When an Au substitutional on Pd in monoclinic Pd2Cu3 in C2/m, #12 (1 out of 12) is calculated with AM05, the average DOS within approximately ±0.4 eV of the Fermi level is 0.396 states/eV per atom.
We ran r2SCAN+rVV10 on neutral Se on the S site (site 2 of 3) in trigonal ordered TaWS1.5Se2.5 in P3m1, #156 (36 atoms per supercell) and found that its average DOS within approximately ±0.4 eV of the Fermi level is 0.328 states/eV per atom.
We ran DFT-HSE06 on a Ge substitutional on Bi (5-fold site) in triclinic SrPd2Bi2 in P-1, #2 (1 out of 12) and found that its average DOS within approximately ±0.4 eV of the Fermi level is 0.377 states/eV per atom.
We ran DFT-PBEsol on neutral Si on the Au site (5-fold site) in tetragonal YAu2Al4Si in P4/nmm, #129 (32 atoms per supercell) and found that its average DOS within approximately ±0.4 eV of the Fermi level is 0.314 states/eV per atom.